formula & space group & system & method & remark & result \\
\hline
SrPdAs & P63/mmc & - & r²SCAN & - & total magnetic moment per atom 0.0 μB per atom \\
scandium(III) selenide & #70 & Ag interstitial defect (Ag$_\text{i}$) & a hydrogen-like model (on r2SCAN's band mass) & a hydrogen-like estimate & donor depth below E$_{c}$ 0.02 eV; trap depth of the deepest defect level, relative to the nearest band edge 0.02 eV \\
LiCaAs & #62 & - & HSE06 & - & theoretical lowest direct bandgap 1.84 eV; theoretical band gap including spin-orbit coupling 1.77 eV \\
BeSnAsP & Cc & - & HSE06 & - & theoretical VBM–CBM gap 1.4 eV \\
BaPdSi(110) surface & #198 & - & r²SCAN & - & electron work function 2.2 eV \\
AgTa$_{2}$F$_{12}$ & #2 & - & r2SCAN+D4 & the magnetic order is undecided & maximum local magnetic moment 0.62 Bohr magnetons; μ$_{0M}$ 0.05 T; energetic preference for ferromagnetism over the lowest-lying alternative ordering 0.0 meV per magnetic atom \\
LuAg$_{2}$ & #139 & - & r²SCAN & - & average volume per atom 20 Å³ per atom \\
SrPtIn & #62 & - & r2SCAN+rVV10 & - & total magnetic moment per atom 0.0 μB per atom \\
NdRhGe$_{2}$ & #63 & - & r²SCAN & - & E$_{form}$ -0.9 eV/atom \\
La16FeO16Se3S8 & Cm & - & r2SCANh & the magnetic order is undecided & total magnetic moment per atom 0.1 μB per atom \\
Sc$_{5}$Co$_{4}$Ag & #123 & - & r2SCAN+rVV10 & - & shear modulus 58 GPa; tensile modulus 146 GPa \\
Ba$_{4}$Pd$_{3}$Cu & #25 & neutral Ba monovacancy (V$_\text{Ba}$), under barium-rich conditions & r2SCAN+rVV10 & - & energy of formation 2.0 eV \\
MnCu$_{4}$ & #87 & - & r²SCAN & - & average volume per atom 12 Å³ per atom \\
UPt$_{2}$Zn$_{4}$ & #136 & neutral Zn monovacancy (V$_\text{Zn}$) & r²SCAN & - & vacancy-induced Δμ$_{tot}$ 0.08 Bohr magnetons \\
C15 LuIr$_{2}$ & - & - & r²SCAN & - & square root of the Fermi-surface average of v_F² 2.90 10⁵ m/s; Drude plasma frequency for E ∥ a 2.71 eV; unscreened plasma frequency along b 2.71 eV; unscreened plasma frequency along c 2.71 eV \\
Y$_{3}$MnCo$_{8}$(01$\bar{1}$2) surface & #166 & slab: large & r²SCAN & - & adsorption energy E$_{ads}$ of N at the r2SCAN level -2.00 eV \\
α-PbO2-type germania(021) surface & - & - & r²SCAN & - & ionization energy 8.4 eV \\
La$_{5}$Mo$_{2}$O$_{12}$ & #5 & - & r2SCAN+U & - & compression modulus 136 GPa \\
NbBe$_{4}$ & #139 & - & r²SCAN & - & shear modulus 130 GPa; tensile modulus 304 GPa \\
TiNb$_{2}$C$_{2}$(11$\bar{1}$) surface & #15 & - & r²SCAN & - & specific surface energy 2.3 J m⁻² \\
Ti$_{4}$NbSiSb$_{2}$(101) surface & #140 & - & r²SCAN & - & specific surface energy 1.6 J m⁻² \\
Ba$_{4}$Co$_{3}$O$_{10}$ & #64 & - & r²SCAN & - & ρ$_{calc}$ 6.24 g/cm3; formation energy ΔE$_{cp}$ relative to the most competing phases 44 meV/atom; E$_{coh}$ per atom 5.09 eV/atom \\
Tb$_{2}$FeCo$_{2}$ & #64 & - & r²SCAN & 4f moments left out & total magnetic moment per atom 0.0 μB per atom \\
Al2SiTe & I-42d & Fe on Al's site & the study of a defect (r2SCAN, against HSE06's band edges) & - & defect formation energy at mid-gap under the most favorable growth conditions 2.78 eV \\
half-Heusler TiPtGe & #216 & start: r²SCAN & GW (G0W0@r2SCAN) & - & theoretical VBM–CBM gap 1.2 eV \\
Ga$_{7}$Al(BF$_{4}$)$_{8}$ & #121 & - & r²SCAN & - & total magnetic moment per atom 0.0 μB per atom \\
Ho$_{3}$Er$_{3}$MnBi$_{2}$ & #189 & - & r²SCAN & - & minimum swap energy ΔE$_{swap}$ over pairs of unlike atoms -0.06 eV \\
Ga$_{2}$MoO$_{6}$ & #136 & - & r2SCAN+U+rVV10 & - & compression modulus 227 GPa \\
AgSbTe(201) surface & #12 & - & r²SCAN & - & specific surface energy 0.2 J m⁻² \\
Y$_{2}$Rh$_{2}$Al & #71 & - & r²SCAN & - & ρ$_{calc}$ 6.79 g/cm3; formation energy ΔE$_{cp}$ relative to the most competing phases -20 meV/atom; E$_{coh}$ per atom 5.49 eV/atom; DOS(E$_{F}$) 0.50 per eV per atom \\
Ca$_{2}$Cd$_{2}$Te$_{3}$Se & #5 & - & r2SCAN+rVV10 & - & ρ$_{calc}$ 4.32 g/cm3; formation energy ΔE$_{cp}$ relative to the most competing phases 220 meV/atom; E$_{coh}$ per atom 3.27 eV/atom \\
ZrNi$_{2}$Al$_{5}$(114) surface & #139 & slab: large & RPBE & - & energy of fluorine adsorption with the revised Perdew–Burke–Ernzerhof (RPBE) functional -1.43 eV \\